Calculated properties

Calculations on ReB2-type RuB<sub>2</sub> with v2-sregTM yield a density of states N(E) averaged over approximately E<sub>F</sub> ± 0.2 eV of 0.374 states/eV per atom. With hybrid DFT (HSE06), we obtain for a Ga<sub>Ni</sub> center in La<sub>2</sub>NiPtO<sub>6</sub> (C2/m) (1 in every 4 substituted) (remark: not the ground state) a computed largest E<sub>g</sub> near the Fermi energy of 2.234 eV, a total magnetic moment per cell of 5 μB and a maximum spin magnetic moment on a single atom of 1.710 μB. Calculations on CuGe<sub>2</sub>As<sub>3</sub>(100) (Imm2) (t<sub>film</sub> = 4.0 Å) with PET-OMat-S (machine-learned potential) yield a γ<sub>surf</sub> of 0.48 J/m2. When MoO3 (α, Pnma) is measured, the band gap is 3.1 eV. Calculations on MoO3-II (P21/m) with optB88-vdW yield a computed largest E<sub>g</sub> near the Fermi energy of 2.029 eV and a computed energy separation between the highest filled and lowest empty states of 2.029 eV.